Calculated properties

NaCaSbF₆ (P3) by r2SCAN meta-GGA -> magnetic moment 0.0 μ_B/atom
Hf₂BiS (P6̄m2) by r2SCAN meta-GGA -> magnetic moment 0.0 μ_B/atom
RbRhO₂ (R3̄m) by r2SCAN meta-GGA -> magnetic moment 0.0 μ_B/atom
NaCaSb (P-62m) by r²SCAN+rVV10 -> magnetic moment 0.0 μ_B/atom
NaAsTe₂ (Pc) by r²SCAN+rVV10 -> magnetic moment 0.0 μ_B/atom
Heusler Ru₂TaAl (Fm3̄m) by r2SCAN meta-GGA -> magnetic moment 0.0 μ_B/atom
LuAcS₃ (Pnma) by r2SCAN meta-GGA -> magnetic moment 0.0 μ_B/atom
InHI2 (Immm) by r2SCAN meta-GGA -> magnetic moment 0.0 μ_B/atom
CsTaO(OH)₄ (Imm2) by r2SCAN meta-GGA -> magnetic moment 0.0 μ_B/atom
SrGeF (R3̄m) by r2SCAN meta-GGA -> magnetic moment 0.0 μ_B/atom
Cs₂CaGeCl₆ (Fm3̄m) by r²SCAN+rVV10 -> magnetic moment 0.0 μ_B/atom
BiPtS (Imma) by r2SCAN meta-GGA -> magnetic moment 0.0 μ_B/atom
TiP-type HfP by r2SCAN meta-GGA -> magnetic moment 0.0 μ_B/atom
ZnICl (P4₂/nmc) by rev-vdW-DF2 -> magnetic moment 0.0 μ_B/atom
K₂TiO₃ (Cmcm) by r²SCAN+rVV10 -> magnetic moment 0.0 μ_B/atom
PtTe (R-3m) by r²SCAN+rVV10 -> magnetic moment 0.0 μ_B/atom
NaBaBiTe (P21/m) by r²SCAN+rVV10 -> magnetic moment 0.0 μ_B/atom
PbBeB2O5 (P21/c) by r2SCAN meta-GGA -> magnetic moment 0.0 μ_B/atom
Zr2NiSi2 (I4/mmm) by r2SCAN meta-GGA -> magnetic moment 0.0 μ_B/atom
Bi(NH₃)₂I₃ (C2/m) by HSE06+D3 -> magnetic moment 0.0 μ_B/atom
HfNb₂Cd (Cmm2) by r²SCAN+rVV10 -> magnetic moment 0.0 μ_B/atom
CsLi2TlCl4 (P-4m2) by r²SCAN+rVV10 -> magnetic moment 0.0 μ_B/atom
Sc2Zr12Ni10Cu41 (P-6) by r2SCAN meta-GGA -> magnetic moment 0.0 μ_B/atom
MoP₂ (P6̄m2) by r2SCAN meta-GGA -> magnetic moment 0.0 μ_B/atom
K₂TiS₃ (Cmcm) by r2SCAN meta-GGA -> magnetic moment 0.0 μ_B/atom
BaCdOS (P6₃mc) by r2SCAN meta-GGA -> magnetic moment 0.0 μ_B/atom
NaCu₂S₂ (P4mm) by r2SCAN meta-GGA -> magnetic moment 0.0 μ_B/atom
Li₃CuNb₄O₈ (P6₃/mmc) by r²SCAN+rVV10 -> magnetic moment 0.0 μ_B/atom
LiPt₂Be (P6̄m2) by r2SCAN meta-GGA -> magnetic moment 0.0 μ_B/atom
Zn3ScAlO6 (R3m) by r2SCAN meta-GGA -> magnetic moment 0.0 μ_B/atom
LiMg₂Ir (Fm3̄m) by r2SCAN meta-GGA -> magnetic moment 0.0 μ_B/atom
W(PO₄)N (Cc) by r2SCAN meta-GGA -> magnetic moment 0.0 μ_B/atom